Crystal; Space group; System; Functional; Remark; Result
(001)-oriented TiO₂/SnO₂ superlattice in the rutile structure; -; 3 and 3 cation planes in turn, stress-free, space group Amm2; HSE06 on r2SCAN+rVV10 geometries; not checked against measurements; calculated band-gap energy 3.64 eV
gas-phase dissociative electron attachment e⁻ + ZnMe(nPr) → ZnMe⁻ + nPr; -; -; CCSD(T)//ωB97X-D3(BJ); not checked against measurements; thermochemical reaction threshold ΔE(0 K) 2.21 eV
Mo((CH3)3CN)2(CH3NCH2)(N(CH3)2) adsorbed on Mo(111); -; -; rev-vdW-DF2; -; maximum C–C bond distance in the adsorbate 1.56 Å
reaction SiH₃I(a) → SiH₃(a) + I(a) on PtSi(011), Si termination, b < a < c axis convention; -; -; harmonic transition-state theory on r2SCAN+rVV10//rev-vdW-DF2; the same calculation in rev-vdW-DF2 missed its lab check on barriers; "log10 of the rate constant of the forward reaction in s⁻¹ at 200 °C 11.2; log10 of the rate constant of the forward reaction in s⁻¹ at 300 °C 11.3; log10 of the rate constant of the forward reaction in s⁻¹ at 400 °C 11.4; log10 of the reverse reaction rate per site in s⁻¹ at unit coverages and 300 °C -2.5; log10 of the reaction probability per gas-surface collision at 300 °C -0.2"
amorphous indium gallium zinc oxide with an atomic ratio of In:Ga:Zn = 2:1:3; -; "Zn atom (neighbours O at 1.89, 1.96 and 1.98 Å; nearest metal In at 2.77 Å; 1.91 Å from the defect) with the most spin in its sphere at an O vacancy (charge +1; the missing O was bonded to 3 In and 1 Zn; nearest metals Zn at 1.9 Å, In at 2.1 Å, In at 2.6 Å, In at 2.6 Å and In at 3.2 Å)"; r2SCAN meta-GGA; "a learned potential made the glass; it may ionize in a larger cell; this form is never the stable one in HSE06"; "s-channel spin population in the atom's projector augmented-wave sphere 0.063 electrons; p component of the local spin magnetization in the PAW sphere 0.062 electrons; d contribution to the atomic spin moment inside the PAW sphere 0.006 electrons"
N_O defect in a-In-Zn-O (In/Zn = 5/1); -; at an O site originally bonded to In at 2.04 Å, In at 2.11 Å, In at 2.15 Å; HISS; "a learned potential made the glass; not checked against measurements, and a related check on crystals missed; a single hole may be bound too weakly; one site in one model"; "transition level ε(1+/0) measured down from the CBM 1.61 eV; transition level ε(0/1-) measured down from the CBM 0.54 eV; transition level ε(1+/0) measured from the VBM 1.03 eV; transition level ε(0/1-) measured from the VBM 2.11 eV"
bare Si(100) p(2×2) surface with tilted dimers; -; O atom (bonded to C and Al, and to Si of the surface) of intact adsorbed AlMe2(OiPr), coverage 0.85 per nm²; r2SCAN+rVV10; at best metastable, as a reacted form is lower; "O–C bond length 1.48 Å; O–Al bond length 1.93 Å; adsorbate–surface O–Si bond length 1.75 Å; height z (z = 0 at the top heavy atom of the adsorbate-free surface) 1.4 Å"
amorphous In-Ga-Zn oxide (In:Ga:Zn = 10:1:1); -; "In atom (with a share of the trapped electrons; neighbours O at 2.11, 2.14, 2.26 and 2.27 Å; nearest metal In at 3.11 Å; 1.75 Å from the defect) at an O vacancy holding one H (charge -1; as H on metal; the missing O was bonded to 4 In; nearest metals In at 1.7 Å, In at 1.9 Å, In at 2.2 Å, In at 3.1 Å and In at 3.7 Å)"; LAK ΔSCF on r2SCAN geometries; "not checked against measurements; a learned potential made the glass; it may ionize in a larger cell; metals trap two of the electrons, and in HSE06 such forms are almost never as stable as charge +1; without the cell's charged background, about 0.2 eV higher per unit of positive charge"; In 3d core-level binding energy shift relative to the In average in the defect-free film -0.68 eV
gas-phase reaction MoF6 + C6H5OH → Mo(OC6H5)F5 + HF; -; "second reactant: a molecular model of a phenolic hydroxyl; surface modeled: an oxidised carbon mask, or a resist"; ωB97M-V//ωB97X-D3(BJ); -; "Eckart tunneling correction factor for the highest transition state at 100 °C 1.1; Eckart tunneling correction factor for the highest transition state at 200 °C 1.1; Eckart tunneling correction factor for the highest transition state at 300 °C 1; Eckart tunneling correction factor for the highest transition state at 400 °C 1"
the reaction 3 Rh(acac)3(g) + 2 Si2H6(g) → Rh3Si4(s) + 9 CH3CCH(g) + 9 CH2CO(g) + 3/2 H2(g) + 9 H2O(g); -; acac: acetylacetonate; RPBE//rev-vdW-DF2; this method missed its lab check, putting depositions too far uphill; "electronic energy of reaction 16.24 eV; Gibbs reaction energy at 200 °C, all gases at 1 bar each -4.00 eV; Gibbs reaction energy at 300 °C, all gases at 1 bar each -7.87 eV; Gibbs reaction energy at 400 °C, all gases at 1 bar each -11.71 eV"
tin substituted for titanium at the (011) twin boundary in C54-structured TiSi₂; -; one solute atom per 1.13 nm², with a the shortest axis and c the longest; DFT (PBEsol); "not checked against measurements; the fracture surfaces are metastable"; free-surface minus interface segregation energy per solute atom (Rice-Wang, negative = embrittling), with the solute at its as-cleaved surface site -3.08 eV
(N_O + H) near the a-SiO₂/a-InGaZnO₄ interface (model 2); -; 1.5 Å into the amorphous InGaZnO4 from interface 1; HSE06 hybrid DFT; one site in one model; net magnetic moment (spin only) in charge state 0 0.00 Bohr magnetons
atomic Br adsorbed on Si-terminated hexagonal MoSi2(10-11); -; -; detailed balance with unit sticking on r2SCAN+rVV10//rev-vdW-DF2; "the same calculation in rev-vdW-DF2 missed its lab check on binding energies; the surface itself rearranges"; "log₁₀ of the desorption rate coefficient in s⁻¹ at 200 °C -20.2; log₁₀ of the desorption rate coefficient in s⁻¹ at 300 °C -14.2; log₁₀ of the desorption rate coefficient in s⁻¹ at 400 °C -10.0"
monoclinic HfO₂; -; Al-on-Hf substitution (Al(Hf)), charge +1, spin 1, about C1 symmetry, nucleus: O with 1 Al at 1.99 Å and 3 Hf at 2.20 to 2.55 Å, 3.07 Å from the atom with the most spin; r2SCAN on HSE06 geometries; "a lower, rearranged state exists; in a test radical the isotropic part was over 25% off the all-electron value"; "¹⁷O Fermi contact term -9.13 MHz; ¹⁷O dipolar hyperfine coupling T (A∥ = a_iso + 2T) -7.66 MHz"
decomposition of the RuCl adsorbate to Ru and Cl adatoms on aluminum-terminated RuAl(100); -; -; RPBE//rev-vdW-DF2; this method puts whole depositions too far uphill; reaction energy with each species adsorbed separately 0.06 eV
midpoint configuration between AbC AcB and AbC BaC in antiparallel-stacked bilayer ZrSe₂; -; under a vertical pressure of 8 GPa, sites lettered from the bottom, anions in capitals; r2SCAN+rVV10; not checked against measurements; "energy (enthalpy) with respect to AbC AcB stacking 60.40 meV per unit cell; interlayer distance between facing atomic planes 2.668 Å"
alpha-Al₂O₃; R3̄c; Si–H defect pair (Si(Al)–Hᵢ), in its lowest form at each charge; r2SCAN meta-GGA; not checked against measurements; "lowest principal elastic dipole moment at charge 0 (positive sign: defect expands the lattice) 0.3 eV; median of the three elastic dipole tensor eigenvalues for the defect with charge 0 (positive when the crystal tends to expand) 7.2 eV; largest eigenvalue of the defect force-dipole tensor at charge 0 (positive when the defect expands the lattice) 24.4 eV"
cubic O₃SrTi; -; W-on-Ti substitution (W(Ti)); DD-RSH-CAM; "spin-orbit coupling matters here, and is left out; less sure for a partly filled d or f shell; a charge may not be stable"; "transition level ε(2+/1+) measured from the VBM 3.86 eV; transition level ε(2+/1+) measured down from the CBM 0.41 eV; transition level ε(1+/0) measured from the VBM 3.93 eV; transition level ε(1+/0) measured down from the CBM 0.34 eV"
cubic HgSr; Pm3̄m; r2SCAN structure; HSE06 + Boltzmann transport with a constant relaxation time; the same calculation in r2SCAN missed its lab check on Hall coefficients for a constant mean free path; weak-field ordinary Hall coefficient at 295 K 0.251 ×10⁻¹⁰ m³/C
the reaction Ru(C2H5)Cl3* + H* → RuCl3* + C2H6* on Ru(0001); -; -; rev-vdW-DF2; "this method missed its lab check; only an estimate, as no saddle converged; further bonds break past the saddle"; activation energy relative to the separately adsorbed reactants 0.89 eV
NbHCp2 adsorbed on Si-terminated NbSi2(10-12); -; -; rev-vdW-DF2; this method missed its lab check; energy of formation from Nb(s), CH₄(g) and H₂(g) 9.05 eV
gas-phase reaction ZnCl(OiPr) → ZnCl + OiPr; -; -; a collision-limit estimate on ωB97M(2)//PBE0-D3(BJ); not checked against measurements; "log₁₀ of the upper-bound high-pressure-limit rate coefficient in s⁻¹ at 200 °C -21.2; log₁₀ of the upper-bound high-pressure-limit rate coefficient in s⁻¹ at 300 °C -14.2; log₁₀ of the upper-bound high-pressure-limit rate coefficient in s⁻¹ at 400 °C -9.3"
SiC (polytype 3C, space group F-43m, dopant B, Si-site dopant occupancy 6.25%, concentration 3.0×10²¹ cm⁻³); -; periodic array of neutral dopants, at the undoped r2SCAN lattice, no spin-orbit coupling; LAK on r2SCAN geometries; not checked against measurements; calculated energy gap of the pure host crystal 2.134 eV
surface reaction AlH(hfac)(ads) → AlH(ads) + hfac(ads) on Ir(111); -; hfac: hexafluoroacetylacetonate; harmonic transition-state theory on r2SCAN+rVV10//rev-vdW-DF2; the same calculation in rev-vdW-DF2 missed its lab check on barriers; log10 of the reverse reaction rate per site in s⁻¹ at unit coverages and 300 °C 10.1
gas-phase negative ion formation via e⁻ + SnCl₂Br → SnClBr + Cl⁻; -; -; B2GP-PLYP-D3(BJ)//ωB97X-D3(BJ); not checked against measurements; thermochemical reaction threshold ΔE(0 K) -1.72 eV
hydroxylated α-cristobalite SiO₂(101) (single silanols, 4.9 OH/nm²); -; band of the wag of CH2 bonded to C and Si (one mode per cell) at the reacting site after the step O-H* + Si(nPr)Cl3 → O-Si(nPr)Cl2* + HCl, 1.6 nm² cell; DFT (PBEsol); "not checked against measurements; the product may have lower forms; rough, from few k-points"; IR intensity per cell summed over both in-plane directions 6.9 km/mol
reduced-density amorphous InGaZnO₄ (ρ = 5.53 g cm⁻³); -; "Zn atom (with a share of the trapped electrons; neighbours O at 2.00, 2.07 and 2.21 Å; nearest metal Zn at 2.49 Å; 4.1 Å from the defect) at interstitial H (charge -1; as a hydroxyl; nearest metals Ga at 2.4 Å, Zn at 2.5 Å, Zn at 2.5 Å, Zn at 2.9 Å and Ga at 3.1 Å)"; r2SCAN meta-GGA; "a learned potential made the glass; it may ionize in a larger cell; metals trap two of the electrons, and in HSE06 such forms are almost never as stable as charge +1; includes a lasting rearrangement of the glass"; n_s(defect) − n_s(no defect) within the same atom's sphere 0.12
bare monoclinic WO3(001); -; ordered monolayer of the carboxylic acid C11H5F17O2 (R-COOH → RCOO* + H*, R = 1H,1H,2H,2H-perfluorodecyl, H* on a surface anion), 3.69 molecules per nm², 2 per cell; rev-vdW-DF2; "not checked against measurements; protons moved, so the layer isn't quite the equation's product"; "reaction energy per molecule relative to the uncoated surface and gas-phase molecules (negative = favorable) -1.99 eV; ΔE_rxn per unit area (vs uncoated surface + gas, negative if exothermic) -7.4 eV/nm²"
bare W(110) surface; -; "reaction SiH3(NSi2H6) → SiH2(NSi2H6)* + H* at a full inhibitor layer of (dimethylamino)trimethylsilane (bound by SiMe3(NMe2) → SiC5H14N* + ½ H2; 2.0 per nm²), 1.48 nm² cell, gas at 10 Pa"; transition-state theory on r2SCAN+rVV10; "not checked against measurements; assumes that the H is carried off; the inhibitors move aside, over an unknown barrier; with estimated vibrations"; "lg(r_net / s⁻¹) per site, competing pathways excluded, T = 150 °C 4.4; lg(r_net / s⁻¹) per site, competing pathways excluded, T = 250 °C 4.3; lg(r_net / s⁻¹) per site, competing pathways excluded, T = 350 °C 4.3"
MoOCl₄ + SiH₄ → MoO(SiH₃)Cl₃ + HCl (silylation, gas phase); -; -; ωB97M-V//ωB97X-D3(BJ) (ωB97X-V for some structures); not checked against measurements; activation enthalpy at 298 K relative to the separated reactants on the singlet surface 118.4 kJ/mol
an isolated pair of neutral Ti and Au atoms; -; lowest electronic state found, relative to the separate atoms; scalar-relativistic LDA; not checked against measurements; "interaction energy at a separation of 0.7 Å 711.6 eV; interaction energy at a separation of 0.8 Å 412.7 eV; interaction energy at a separation of 0.9 Å 247.4 eV; interaction energy at a separation of 1 Å 151.9 eV; interaction energy at a separation of 1.1 Å 94.27 eV; interaction energy at a separation of 1.2 Å 58.61 eV"
thiophene adsorbed on bare CoSi2(111), ending in a Si-Co-Si trilayer; -; coverage 0.91 per nm², intact; r2SCAN+rVV10; not checked against measurements; binding energy to the surface (negative if bound) -1.46 eV